Computed values

Compound	Space group	Case	Theory	Remark	Result
bare β-Si3N4 (0001) surface	-	Cl atom (in BCl2; bonded to B, and to Si of the surface) of reacted BCl3 (split into BCl2 (on N and Si) and Cl (on Si)), coverage 0.67 per nm²	HSE06 ΔSCF on r2SCAN+rVV10 geometries	its lab check passed, but had no case like this; the surface is metastable, as it has a lower form; other products may be lower	Cl 2p3/2 core-level binding energy (CLBE, from the surface's pre-adsorption vacuum level, aligned to one measured peak) 206.91 eV
adsorption system AlH2(N(CH3)3) on copper (111)	-	-	rev-vdW-DF2	some starts fell apart, so it may be short-lived	shortest Al-Cu distance (adsorbate Al, surface Cu) 2.47 Å; shortest H-Cu distance (adsorbate H, surface Cu) 1.67 Å; aluminum–nitrogen bond length in the adsorbate 2.09 Å; max. C-N bond length (adsorbate) 1.49 Å; max. Al-H bond length (adsorbate) 1.76 Å
product complex of the gas-phase protolysis WH2Cp2 + HI → WH2CpI + CpH	-	singlet	ωB97X-D3(BJ)	-	H–C distance (bond formed in the reaction) 1.10 Å; H-C MBO (bond formed on reaction) 0.95
m-zirconium dioxide	-	lithium on the zirconium site (Li_{Zr}), net spin 0 μB at charge -1 and 1 μB at charge -2	DD-r2SCAN	one charge is never the lowest (negative U); one vibration describes it poorly; such values missed their lab check	1D effective phonon energy ħΩ, charge -1, -1/-2 CCD 102 meV; 1D effective phonon energy ħΩ, charge -2, -1/-2 CCD 38 meV
RhSi (rhodium silicide)	P213, cubic	antisite disorder, long-range order parameter 0.75, where 1 is ordered and 0 random	r2SCAN on PBEsol geometries	the lattice partly rebuilt itself on relaxing; not fully relaxed	estimated relative weight of Si states in the Fermi-level PDOS 12 %; estimated relative weight of Rh states in the Fermi-level PDOS 88 %
W(110) with adsorbed W(CH3)3(CH)	-	-	optB88-vdW//rev-vdW-DF2	the same calculation in rev-vdW-DF2 missed its lab check	ΔEf (vs. W(s), CH4(g), H2(g)) 1.79 eV
extra La atom in hydrogenated amorphous silicon carbide (SiC:H) with 42% H	-	charge +2, Fermi level at mid-gap, mean over cells' lowest sites	r²SCAN	not checked against measurements; the glass is a bond-switching model; charge or spin leaves the guest in some cells	solution energy referenced to bulk La 1.85 eV; E_sol (ref. free La atom) -2.08 eV
H–Na pair (neutral atoms, isolated)	-	lowest electronic state found, the interaction energy over the bare nuclei's repulsion	scalar-relativistic r2SCAN	not checked against measurements	screening function φ(0.6 Å) 0.0799; screening function φ(0.7 Å) 0.0633; screening function φ(0.8 Å) 0.0498; screening function φ(0.9 Å) 0.0375; screening function φ(1 Å) 0.0260; screening function φ(1.1 Å) 0.0157
reaction AlH(acac)* → Al(acac)* + H* on Rh(111)	-	acac: acetylacetonate	harmonic transition-state theory on RPBE//rev-vdW-DF2	-	lg(k_fwd/s⁻¹) at 200 °C 12.9; lg(k_fwd/s⁻¹) at 300 °C 13.0; lg(k_fwd/s⁻¹) at 400 °C 13.0; log10 kb (s⁻¹ per site, unit coverages) at 300 °C 13.1
ZrN (zirconium nitride)	Fm-3m, cubic	titanium diffusion by exchange with a vacancy, on Zr's site, paired with a vacancy of Zr	r²SCAN	not checked against measurements	Eb(solute–vacancy), with Eb > 0 for attraction 0.09 eV
fully strained (unrelaxed in-plane) epitaxial Pd layer on Pt(110)	-	3 monolayers	r2SCAN+rVV10	the slab's magnetism may be an artefact	work function Φ 4.81 eV; d_min(first layer–Pt_sub) 2.75 Å; average Bader charge of the first-layer atoms 0.10 e; magnitude of the Hirshfeld spin moment per top-layer atom 0.41 μ_B; top-layer d-band center, εd − EF -1.78 eV
H2SO4-assisted Si-O hydrolysis step in aqueous etching of SiO2 (modeled by the Si(OH)3-OSiH3 cluster)	-	3 further explicit waters, etchant at 1 mol/L, its parts already together, associative path	PBE0-D3(BJ)/SMD//B3LYP-D4	this method missed its lab check	Gibbs free energy barrier at 25 °C (largest rise from the reactants or any preceding minimum) 75.0 kJ/mol; log10 of the per-bond transition state theory rate in s⁻¹ at 25 °C with 1 M preformed etchant complex -0.3
CsCl-type NiAl(110) / 3.4 Cl atoms nm⁻² / CsCl-type NiAl(110)	-	listed from the bottom up, close-packed rows parallel	r²SCAN	an idealized interface; a lower structure may exist	net charge per unit area of the Cl from Bader analysis -2.8 e/nm²
a vacancy of S in free-standing monolayer MoS2 (2H) under 4% biaxial tension	-	-	HSE	the spin is unsure; may be a broken-symmetry spin state; such sites, shapes and spins missed their lab check	net spin magnetic moment (q = -1) 1 μ_B
Ge–O bond cleavage in GeCl(OH)2-OGeH3 (a cluster model of GeO2) by OH⁻ in aqueous solution	-	3 further explicit waters, etchant at 1 mol/L, an alternative to the lowest path found, associative path	LC-ωPBE-D3(BJ)/SMD//B3LYP-D4	this method missed its lab check	Gibbs free energy barrier at 25 °C (largest rise from the reactants or any preceding minimum) 59.5 kJ/mol
amorphous Ga-Zn oxide (Ga:Zn = 1:1)	-	O vacancy holding one H (charge -1; with two electrons trapped on metals)	r²SCAN	not checked against measurements; a learned potential made the glass; without the cell's charged background, about 0.2 eV higher per unit of positive charge; with the core hole its sign may differ; most sites are probably less stable than at charge +1	ΔBE(O 1s) (initial state, with defect minus without for the same atoms, mean over O at r ≤ 4 Å from the defect, 6-site average) -0.15 eV; ΔBE(O 1s) (initial state, with defect minus without for the same atoms, mean over O at r ≤ 4 Å from the defect, min over 6 sites) -0.21 eV; initial-state O 1s core-level shift (CLS) in binding energy, averaged over O within a 4 Å radius of the defect versus the same atoms in the pristine host, highest among 6 defect sites -0.01 eV
4H-silicon carbide	P63mc, hexagonal	interstitial titanium (Ti_{i}), 4H polytype, charge 0, spin 1, about Cs symmetry, nucleus: Si with 4 C at 1.86 to 1.98 Å and 1 Ti at 2.45 Å, 2.45 Å from the atom with the most spin, mean of 2 alike	r2SCAN on HSE06 geometries	the ground state is unsure; the isotropic part lacks core polarization	isotropic part of the ²⁹Si hyperfine tensor 11.6 MHz; axial spin-dipolar term b of the ²⁹Si A-tensor (A∥ = a_iso + 2b) 0.83 MHz
third transition state for cleavage of the Ge–Si bond in the SiGe cluster model GeH(SiH3)F-SiH3 by HF2⁻ in aqueous solution	-	3 further explicit waters, etchant at 1 mol/L, associative path; at this point: Ge-F forms and 2 H transfers	ωB97M-V/SMD//B3LYP-D4	-	IAO partial charge of the central Ge 1.10 e; IAO charge on the leaving Si -0.27 e; Wiberg bond order of the Ge–F bond being formed 0.14
clean C54-TiSi2(001)	-	W atom (bonded to 6 F, and to 2 Si and Ti of the surface) of intact adsorbed WF6, coverage 0.64 per nm²	r2SCAN+rVV10	the thin slab distorts; the surface is metastable, as it has a lower form; at best metastable, as a reacted form is lower	distance from W to its nearest bonded F neighbour 1.90 Å; d_max(W–F) 2.15 Å; adsorbate–substrate bond distance d(W–Si) 2.55 Å; adsorbate–substrate bond distance d(W–Ti) 2.75 Å; vertical distance above the highest heavy atom of the adsorbate-free surface 2.0 Å
H/Si(100)-(2×1) (1 ML, one H per dimer atom)	-	In atom (bonded to H and 3 Cl) of intact adsorbed InCl3, coverage 0.85 per nm²	r2SCAN ΔSCF on r2SCAN+rVV10 geometries	not checked against measurements; at best metastable, as a reacted form is lower; less sure, as electrons probably drifted into a level that the hole pulls down	In 3d5/2 chemical shift referenced to the indium atom bonded to 3 Cl in the free InCl3 molecule -2.76 eV; final-state term of ΔBE(In 3d5/2) vs. gas-phase InCl3 (reference In bonded to 3 Cl) -1.84 eV
Ta_3 on TiN(111):O, with O in all sites of the next N layer	-	lowest form found, unreacted with the surface	r2SCAN+rVV10	this method missed its lab check; rests on an intact structure that is metastable against reacting with the surface; an idealized termination	energy gain per atom on clustering of isolated adatoms (positive if clustering is favourable) -0.29 eV; ΔE for detaching one adatom to infinite separation on the surface 0.79 eV; formation energy per atom relative to the bulk metal 2.76 eV; average binding energy per atom of the supported cluster, free-atom reference (positive = bound) 5.54 eV
amorphous oxide with a metal composition of In:Ga:Zn = 5:1:6	-	Zn atom (bonded to 4 O at 1.94 to 2.12 Å), defect-free, quenched sample 4	LAK on r2SCAN geometries	such values missed their lab check; a learned potential made the glass	electric quadrupole interaction constant C_Q(⁶⁷Zn) 26.3 MHz
amorphous In2O3 (a-In2O3)	-	O atom (bonded to 3 In at 2.09 to 2.23 Å), defect-free, quenched sample 1	r2SCAN with semicore states	such values missed their lab check; a learned potential made the glass	¹⁷O QCC (C_Q) 2.25 MHz
wurtzite gallium nitride	-	vacant nitrogen site (Va_{N}), charge 0, spin 1/2, about Cs symmetry, nucleus: N with 4 Ga at 1.94 to 1.95 Å, 3.82 Å from the atom with the most spin, mean of 2 alike	PBEsol on HSE06 geometries	-	isotropic ¹⁴N hfcc 22.0 MHz; b(¹⁴N) in A∥ = a + 2b 1.44 MHz; integrated spin magnetization in the atom's Voronoi volume 0.037 electrons
HI adsorbate on a tetragonal MoSi2(112) slab with Si termination and a pre-existing O adlayer of 14.5 atoms nm⁻²	-	1.24 nm² cell	optB88-vdW//rev-vdW-DF2	the same calculation in rev-vdW-DF2 missed its lab check on clean surfaces; the surface itself rearranges; the layer has a lower arrangement that the search missed; may include a further rebuilding of the surface	adsorption energy, with more negative values meaning stronger binding -0.83 eV
Mo2C	Pbcn	Al migration by the vacancy mechanism, on Mo's site, paired with a vacancy of Mo, axes a < c < b	RPBE on r2SCAN geometries	not checked against measurements	Eb(solute–vacancy), with Eb > 0 for attraction 0.09 eV
transition state for the gas-phase ligand-exchange reaction Ga(CH3)3 + TiCl4 → Ga(CH3)2Cl + Ti(CH3)Cl3	-	singlet path, step 2 of 2	ωB97X-D3(BJ)	-	Ti–C distance (bond formed in the reaction) 2.11 Å; Ti-C MBO (bond formed on reaction) 1.04
gaseous CBr	-	name: bromomethylidyne radical	ωB97M-V//ωB97X-D3(BJ)	not checked against measurements	vertical ionization energy 8.92 eV; EA_vert 1.16 eV; AEA 1.46 eV; vertical photodetachment energy of the anion 1.85 eV
amorphous InGaZnO4	-	O atom (neighbours Zn at 1.96 Å (which has 5 O), Zn at 2.01 Å (4 O), In at 2.11 Å (5 O), Ga at 2.18 Å (5 O); 3.49 Å from the defect) at an O vacancy holding one H (charge 0; as H on metal; the missing O was bonded to 2 In, 1 Ga and 1 Zn; nearest metals Ga at 2.1 Å, In at 2.2 Å, Zn at 2.3 Å, In at 2.3 Å and Zn at 3.3 Å)	HSE06 on r2SCAN geometries	a learned potential made the glass; the structure isn't a minimum in HSE06; it may ionize in a larger cell; this form is never the stable one in HSE06	s contribution to the local spin moment in the PAW sphere 0.009 electrons; p spin population ρp inside the atom's PAW sphere 0.061 electrons
NaCl-type MgO	-	(001) film clamped to the lattice of NbN, space group I4/mmm, pseudocubic axes a ≤ b, single domain at 0 K and fixed strain	LDA	not checked against measurements; r2SCAN+rVV10 misses the rise in permittivity seen in real (Be,Mg)O films	mean static relative permittivity 14.8; out-of-plane static dielectric constant 6.86; εs along a 18.8; b-axis static k value 18.8; c-axis static dielectric constant 6.86
In-Ga-O in the amorphous phase (In:Ga at. ratio 3:1)	-	In atom (bonded to 5 O at 2.02 to 2.34 Å), defect-free, quenched sample 1	r²SCAN	such values missed their lab check, which had only other elements; a learned potential made the glass	C_Q(¹¹⁵In) -171 MHz; electric field gradient asymmetry parameter 0.60
Ta2AlC	P63/mmc, hexagonal	interstitial tungsten (W_{i})	RPBE on r2SCAN geometries	not checked against measurements	solution energy of W relative to bulk W 3.11 eV